compound & system & method & remark & result \\
\hline
bare, unpassivated (100) TiN & C atom (in C8H10O2Ru; bonded to O and Ru; C-O 1.20 Å, C-Ru 1.84 Å) of the adsorbed product of the step Ru(dmbd)(CO)3 → Ru(dmbd)(CO)2* + CO* (dmbd = 2,3-dimethylbutadiene), adsorbed at a surface density of 0.86 × 10¹⁴ per cm² & r²SCAN ΔSCF on r²SCAN+rVV10 geometries & not checked against measurements; the product may have lower forms & C 1s core-level shift (work function of the adsorbate-free surface added) with respect to C bound to O and Ru in gaseous Ru(dmbd)(CO)$_3$ -4.52 eV; initial-state part of the C 1s shift (relative to C bonded to O and Ru in gaseous Ru(dmbd)(CO)3, after adding the adsorbate-free surface's work function) -1.73 eV; final-state (screening) part of the C 1s shift (relative to C bonded to O and Ru in gaseous Ru(dmbd)(CO)3, after adding the adsorbate-free surface's work function) -2.79 eV \\
amorphous HfO$_2$ with 6.7×10¹⁴ OH/cm² & pentakis(dimethylamido)tantalum adsorbed, A = 1.19 nm², P = 10 Pa & transition-state theory on ωB97M-V//r²SCAN+rVV10 & not checked against measurements; a lower, reacted state exists; one patch of a glass that a learned potential made & log₁₀ of the equilibrium fractional surface coverage of the undissociated molecule at 250 °C, reactions excluded -3.8 \\
H-covered Ge(110) with one adatom bound to each topmost Ge & etch step (*Ge)(*GeH)2GeH + H2O(g) + H2O(g) → (*Ge)(*GeH)2Ge(OH) + H2(g) + H2O(g) (H2O replacing H, with a second H2O as the proton's relay), supercell cross-section 1.36 nm² & transition-state theory on HSE06-D3(BJ)//r²SCAN+rVV10 & r2SCAN+rVV10 missed its lab check on barriers & decadic logarithm of the barrier-crossing rate constant in s⁻¹ from the adsorbed state at 25 °C -17.9; decadic logarithm of the barrier-crossing rate constant in s⁻¹ from the adsorbed state at 250 °C -6.2; decadic logarithm of the barrier-crossing rate constant in s⁻¹ from the adsorbed state at 600 °C 0.0 \\
p(2×1)-O/Mo(110) (0.5 ML, threefold hollow) & surface Mo atom (bonded to O and 10 Mo, and to C of the adsorbate; 1.1 Å below the adsorbate-free surface's top heavy atom) beside intact adsorbed MeCHO, adsorbed at a surface density of 0.89 × 10¹⁴ per cm² & PBEsol ΔSCF on r²SCAN+rVV10 geometries & - & Mo 3d5/2 binding energy (referenced to the Fermi level, calibrated to one measured line) 228.10 eV; Mo 3d5/2 binding energy shift relative to the substrate peak 0.21 eV \\